{"formula": "OH-terminated amorphous SiO2 (4.1 OH nm⁻²)", "case": "butylsilane adsorbed, 1.45 nm² cell, gas at 10 Pa", "xc": "transition-state theory on ωB97M-V//r2SCAN+rVV10", "remark": "not checked against measurements; one patch of a glass that a learned potential made; the slab has a lower form", "log10 of the equilibrium fractional coverage by the intact molecule, ignoring reactions (250 °C)": -6.6}
{"formula": "OH-terminated amorphous HfO2 (6.7 OH nm⁻²)", "case": "(cyclopentadienyl)tris(dimethylamido)hafnium adsorbed on a full inhibitor layer of pyrrole (bound by pyrrole + OH* → C4H4N* + H2O; 3.3 per nm²), 1.19 nm² cell, gas at 10 Pa", "xc": "transition-state theory on rev-vdW-DF2//r2SCAN+rVV10", "remark": "not checked against measurements; one patch of a glass that a learned potential made; with estimated vibrations", "log10 of the equilibrium fractional coverage by the intact molecule, ignoring reactions (250 °C)": -7.8}
{"formula": "bare W(110) slab", "case": "Mo(CO)6 adsorbed on a full inhibitor layer of trimethoxy(propyl)silane (bound by Si(nPr)(OMe)3 → SiC5H13O2* + CH2O* + ½ H2; 2.0 per nm²), less one molecule per cell,, 1.48 nm² cell, gas at 10 Pa", "xc": "transition-state theory on r2SCAN+rVV10", "remark": "not checked against measurements; the reference layer relaxed to a lower form; with estimated vibrations", "log10 of the equilibrium fractional coverage by the intact molecule, ignoring reactions (250 °C)": -7.4}
{"formula": "bare Ru(0001)", "case": "bis(ethylcyclopentadienyl)ruthenium adsorbed on a full inhibitor layer of thiophene (bound by thiophene → C4H4S*; 2.5 per nm²), less one molecule per cell,, 1.57 nm² cell, gas at 10 Pa", "xc": "transition-state theory on optB88-vdW//r2SCAN+rVV10", "remark": "not checked against measurements; with estimated vibrations", "log10 of the equilibrium fractional coverage by the intact molecule, ignoring reactions (250 °C)": -2.8}
{"formula": "amorphous Si3N4 with 4.3×10¹⁴ cm⁻² NH2 and 4.3×10¹⁴ cm⁻² NH", "case": "(cyclopentadienyl)tris(dimethylamido)hafnium adsorbed on a full inhibitor layer of butyltrihydroxysilane (bound by Si(nBu)(OH)3 + NH2* → SiC4H11O3* + NH3; 3.4 per nm²), less one molecule per cell,, 1.16 nm² cell, gas at 10 Pa", "xc": "transition-state theory on rev-vdW-DF2//r2SCAN+rVV10", "remark": "not checked against measurements; one patch of a glass that a learned potential made; the reference layer relaxed to a lower form; the slab has a lower form; with estimated vibrations", "log10 of the equilibrium fractional coverage by the intact molecule, ignoring reactions (250 °C)": -5.3}
{"formula": "bare Mo(110) slab", "case": "Mo(CO)6 adsorbed on a full inhibitor layer of butylphosphonic acid (bound by BuPO3H2 → PC4H10O3* + ½ H2; 5.9 per nm²), 1.54 nm² cell, gas at 10 Pa", "xc": "transition-state theory on rev-vdW-DF2//r2SCAN+rVV10", "remark": "not checked against measurements; its electronic state is in doubt; with estimated vibrations", "log10 of the equilibrium fractional coverage by the intact molecule, ignoring reactions (250 °C)": -10.6}
{"formula": "hydroxylated m-ZrO2(-111) with 4.5 bridging OH/nm²", "case": "tetrakis(dimethylamido)zirconium adsorbed on a full inhibitor layer of (dimethylamino)trimethylsilane (bound by SiMe3(NMe2) + H* → SiC3H9* + C2H7N; 3.0 per nm²), less one molecule per cell,, 1.33 nm² cell, gas at 10 Pa", "xc": "transition-state theory on ωB97M-V//r2SCAN+rVV10", "remark": "not checked against measurements; with estimated vibrations", "log10 of the equilibrium fractional coverage by the intact molecule, ignoring reactions (250 °C)": -5.7}
{"formula": "bare Cu(111) slab", "case": "trimethoxy(propyl)silane adsorbed, 1.48 nm² cell, gas at 10 Pa", "xc": "transition-state theory on optB88-vdW//r2SCAN+rVV10", "remark": "not checked against measurements", "log10 of the equilibrium fractional coverage by the intact molecule, ignoring reactions (250 °C)": -4.7}
{"formula": "OH-terminated amorphous Al2O3 (7.2 OH nm⁻²)", "case": "bis(cyclopentadienyl)dihydridomolybdenum adsorbed on a full inhibitor layer of bis(dimethylamino)dimethylsilane (bound by SiMe2(NMe2)2 + H* → SiC4H12N* + C2H7N; 1.8 per nm²), 1.11 nm² cell, gas at 10 Pa", "xc": "transition-state theory on optB88-vdW//r2SCAN+rVV10", "remark": "not checked against measurements; one patch of a glass that a learned potential made; the slab has a lower form; with estimated vibrations", "log10 of the equilibrium fractional coverage by the intact molecule, ignoring reactions (250 °C)": -6.4}
{"formula": "AlN(0001), with NH2 on three in four of the top Al atoms and NH3 on the rest", "case": "dicarbonyl(cyclopentadienyl)(ethyl)ruthenium adsorbed, 1.00 nm² cell, gas at 10 Pa", "xc": "transition-state theory on r2SCAN+rVV10", "remark": "not checked against measurements; the polar slab has an unscreened field", "log10 of the equilibrium fractional coverage by the intact molecule, ignoring reactions (250 °C)": -8.3}